First-principles data

clean C54-TiSi2(001), surface Ti atom (bonded to H and 8 Si, and to B of the adsorbate; level with the adsorbate-free surface's top heavy atom) beside reacted B2H6 (rearranged), θ = 0.64 nm⁻² by r²SCAN+rVV10 (remark: the thin slab distorts; the surface is metastable, as it has a lower form; other products may be lower) → d(Ti–H) 2.08 Å, Ti-Si bond length (min) 2.59 Å, largest bond length d(Ti–Si) 2.83 Å, length of the Ti-B bond to the adsorbed species 2.71 Å
(111)-oriented TiN with O on every N site of the next growth layer and H attached to one of every three such O atoms, surface Ti atom (bonded to H and 3 O, and to 2 Cl and Mo of the adsorbate; 0.8 Å above the adsorbate-free surface's top heavy atom) beside intact adsorbed MoCl5, θ = 1.08 nm⁻² by r²SCAN+rVV10 (remark: an idealized termination; may be in another magnetic state; a bond of the surface opens) → d(Ti–H) 1.86 Å, Ti-O bond length (min) 1.88 Å, largest bond length d(Ti–O) 1.91 Å, shortest Ti–Cl_ads bond distance 2.39 Å, distance from Ti to its farthest bonded Cl neighbour in the adsorbate 2.47 Å, length of the Ti-Mo bond to the adsorbed species 3.08 Å